Calculated properties

When Sr3Sb2O3 in P6_3 is calculated with r²SCAN with spin-orbit coupling, the r²SCAN spin-splitting energy ΔE at the VBM is 180 meV, the CB-edge spin splitting Δc from r2SCAN is 92 meV, the Rashba coupling strength αR at the bottom of the conduction band in r2SCAN is 0.67 eV Å, the uniaxial spin fraction at the CB edge (r2SCAN) is 100 % and the overall uniaxial spin fraction at the conduction band minimum in r²SCAN is 95 %.
We ran GGA-PBE on CeRh2 in Fd-3m and found that its volume is 18.1 Å³/atom.
We ran r²SCAN on GaHf5N6 in R-3m and found that its calculated density is 11.69 g/cc, its formation energy ΔEcp relative to the most competing phases is 118 meV atom⁻¹, its crystal binding energy relative to isolated atoms is 6.90 eV atom⁻¹ and its density of states at the Fermi energy is 0.24 per eV per atom.
We ran HSE on HgCd2Cl6 in R-3m and found that its computed bandgap energy is 3.61 eV.
When the (111) surface plane of Hf3P2 in Pnma is calculated with r²SCAN, the work function Φ is 4.07 eV.
We ran a fit to the RPA's screening (on r²SCAN's bands) on Li7Mg2Ga7O16 in P2/m and found that its inverse screening length is 1.46 Å⁻¹.
We ran GGA-PBE on CePa2 in P6/mmm and found that its calculated density is 13.12 g/cc, its formation energy ΔEcp relative to the most competing phases is 198 meV atom⁻¹, its crystal binding energy relative to isolated atoms is 5.89 eV atom⁻¹ and its density of states at the Fermi energy is 3.24 per eV per atom.
We ran r²SCAN+rVV10 on Li4TiS4 in I222 and found that its ΔEf is -1.45 eV atom⁻¹.
We ran VASP (PBEsol) on 4H-SiC:Al ([Al] = 10^20.2 cm⁻³, growth temperature 2100 °C, anion share 0.8) and found that its log₁₀ of the free-hole density nh in cm⁻³ is 19.77 and its supersaturation in energy terms is -0.397 eV.
We ran GGA-PBEsol on AgBe71 in P-62m and found that its ΔEf is 0.01 eV atom⁻¹.
When ThPd3 in P63/mmc is calculated with r²SCAN, the formation energy ΔEcp relative to the most competing phases is 9 meV atom⁻¹ and the density of states at the Fermi energy is 0.30 per eV per atom.
We ran r²SCAN+rVV10 on BSe in R3m and found that its computed smallest direct bandgap minus fundamental bandgap of an isolated layer is 0.63 eV, its ionisation energy of a free-standing layer is 5.88 eV, its vacuum level difference across the freestanding monolayer is 0.00 eV, its computed bulk-to-monolayer band-gap widening is 0.93 eV and its 2D magnetization M2D of a freestanding layer is 0 μB per nm².